Computed values

strained cells' stresses (r2SCAN) predicts that In3S2 in No. 12 (temperature: 900, bands: hse06, carriers: holes, doping: 19) has a longitudinal modulus used as AMSET input of 33 GPa.
r2SCAN+U predicts that nickel dichromate in No. 88 (remark: the magnetic order is undecided) has a net magnetization of 0.20 μB/atom.
r2SCAN+U gives FeTi2NbO8 in No. 38 a bulk modulus K of 209 GPa.
r²SCAN predicts that a (120)-oriented surface of silver gallium sulfide in No. 26 has a surface energy of 0.36 J/m^2.
r²SCAN gives La3Mg2 in No. 139 (remark: the magnetic order is undecided) a net magnetization of 0.00 μB/atom.
Meep, on r2SCAN+D4 with the gap of HSE06 predicts that Th2PN2H in Cmcm has a wire-grid polarisation extinction ratio for 193 nm light of 25.6 dB and an optical transmission through the wire-grid polarizer (WGP) at 193 nm of 28 %.
r2SCAN, from the optical spectrum gives Ta3WS8 in No. 44 an ω_p,intra of 2.56 eV.
r²SCAN predicts that the (114) surface of Co7Ni8Ga in P4/mmm has a surface energy of 2.11 J/m^2.